Calculated properties

1. Si(100)-(2×1), with one NH2 and one H on each dimer, and every NH2 on the same side of the row, band of the scissor of NH2 bonded to Si (3 modes per cell) at the reacting site after the step N-H* + MoO2Cl2 → N-MoO2Cl* + HCl, 1.2 nm² cell: PBEsol (remark: not checked against measurements; the product may have lower forms; rough, from few k-points) infrared intensity (per cell, summed over both in-plane directions) 14 km/mol
2. OH-terminated α-cristobalite SiO2(101) with 4.9 single Si-OH groups per nm², band of the Hf-O stretch of OH bonded to Hf (the higher in wavenumber of 2 such; one mode per cell) at the reacting site after the step Hf-O-H* + SiCl4 → Hf-O-SiCl3* + HCl (earlier: HfCl4 binds at O-H and loses Cl as HCl, then H2O replaces the grafted group's Cl with OH, releasing HCl (three times)), cell area 1.6 nm²: PBEsol (remark: not checked against measurements; a dipole slope is far from the other methods'; the product may have lower forms) infrared intensity (per cell, field normal to the surface) 3.2 km/mol